K3P in P63/mmc by r2SCAN+rVV10 (remark: without LO-TO splitting) => highest zone-center phonon frequency 180 cm⁻¹
Mg₆SnO₈ in Fm-3m by r2SCAN meta-GGA (remark: without LO-TO splitting) => highest zone-center phonon frequency 637 cm⁻¹